DFT results

| crystal | system | functional | remark | initial-state O 1s core-level binding energy shift relative to the O average in the defect-free film [eV] | initial-state ΔBE(O 1s) vs. the same atom without the defect [eV] |
|---|---|---|---|---|---|
| amorphous InGaZnO4 of low density (5.24 g/cm³) | O atom (bonded to 1 Ga and 3 Zn; to 1 Ga and 2 Zn without the defect; 2.87 Å from the defect) at an O vacancy holding one H (charge +1; as H on metal; the missing O was bonded to 1 In, 2 Ga and 1 Zn; nearest metals Ga at 2.0 Å, Ga at 2.0 Å, Zn at 2.1 Å, In at 2.4 Å and Zn at 3.7 Å) | DFT (r2SCAN) | not checked against measurements; a learned potential made the glass; the structure isn't a minimum in HSE06; without the cell's charged background, about 0.2 eV higher per unit of positive charge; with the core hole its sign may differ | 0.49 | 0.57 |